Calculated properties

tetragonal GdSc2ZnN (P4/mmm)
functional: hybrid DFT (HSE06)
bulk modulus: 98 GPa